Compound & Space group & System & Functional & Remark & Result \\
\hline
hexagonal Zr$_{2}$FeAl$_{3}$ intermetallic & P6$_{3}$/mmc & - & LDA+SOC & not the ground state; doubtful & net magnetic moment μ 0.0 Bohr magnetons per atom \\
tetragonal Cr$_{8}$Co intermetallic & I4/mmm & +1.5% biaxial strain in the (001) plane & PBEsol & - & D(E) averaged from about 0.2 eV below to about 0.2 eV above E$_{F}$ 1.002 states/eV per atom; electron spin polarization in an energy window around E$_{F}$ 14.26 %; largest local magnetic moment (spin contribution) 1.309 μB; E$_{strain}$ 7.568 meV per atom; average in-plane stress (tensile positive) 7.399 GPa \\
orthorhombic BeCdZnSe$_{3}$ (beryllium cadmium zinc selenide) & Imm2 & -3.6% uniaxial strain along [010], other dimensions held & r2SCAN & - & E$_{strain}$ 10.70 meV per atom; uniaxial stress (+ tensile, − compressive) -4.175 GPa \\
hexagonal CrSn$_{2}$ intermetallic & P6$_{2}$22 & -0.75% biaxial strain in the (0001) plane & r2SCAN+SOC & - & D(E) averaged from about 0.2 eV below to about 0.2 eV above E$_{F}$ 0.602 states/eV per atom; largest local magnetic moment (spin contribution) 3.404 μB; maximum absolute m$_{orb}$ over all atomic sites 0.018 μB \\
trigonal ZrSnPtS$_{6}$ (zirconium tin platinum sulfide) & P3m1 & +0.5% biaxial strain in the (0001) plane & rev-vdW-DF2 & - & direction-averaged hole mass m$_{h}$ (harmonic mean) 1.483 m_e; E$_{strain}$ 0.487 meV per atom; average in-plane stress (tensile positive) 0.838 GPa \\
MgHg2Hf3Ti3Ag3 & Cmm2 & - & HSE06 & - & D(E) averaged from about 0.4 eV below to about 0.4 eV above E$_{F}$ 0.357 states/eV per atom \\
tetragonal VCoGe$_{2}$ (vanadium cobalt germanide) & P4/nmm & +1% biaxial strain in the (001) plane & optB88-vdW & - & volume per atom 14 Å³ per atom \\
trigonal ordered Rb$_{0.5}$Na$_{0.5}$PbBi & P3m1 & on the lattice of RbNaPb2Sb2 & HSE06 & doubtful: the gap is so narrow that the bands may be crossed or inverted & computed direct gap E$_{g}$,dir 0.478 eV \\
Ca2AgCuS2F2 & P-4m2 & - & B1WC & - & strong-absorption onset (α = 10 μm⁻¹) 4.130 eV; 589 nm reflectivity 16.57 %; refractive index n (λ = 589 nm) 2.373; imaginary part of the refractive index at 589 nm 0.000; refractive index n (λ = 193 nm) 2.368; imaginary part of the refractive index at 193 nm 1.571 \\
orthorhombic Nb$_{4}$CN$_{3}$ & Cmmm & - & PBEsol & - & volume per atom 11 Å³ per atom \\
LaMn2Al5 & I4/mmm & - & r2SCAN & - & formation energy -0.3 eV/atom \\
rhombohedral Sb$_{4}$Se$_{3}$ & R$\bar{3}$m & - & r2SCAN+D3(BJ) & - & min. optical phonon freq. at Γ (imag. as negative) 26.78 cm-1 \\
tetragonal CuPdAsO & P4/nmm & - & r2SCAN & - & D(E) averaged from about 0.2 eV below to about 0.2 eV above E$_{F}$ 0.531 states/eV per atom \\
monoclinic SrCo$_{2}$NiF$_{8}$ (strontium cobalt nickel fluoride) & P2/m & - & SOGGA & not the ground state; doubtful: it includes the strain energy of another functional's geometry & formation energy -2.1 eV/atom \\
triclinic Sc$_{2}$Si$_{4}$O$_{11}$ & P$\bar{1}$ & +1.6% uniaxial strain along [100], other dimensions held & rev-vdW-DF2 & - & conduction-band effective mass 1.06 m_e \\
rhombohedral Sc$_{2}$Co$_{3}$Sn$_{2}$ intermetallic & R3m & - & r2SCAN & doubtful: it includes the strain energy of another functional's geometry & formation energy -0.4 eV/atom \\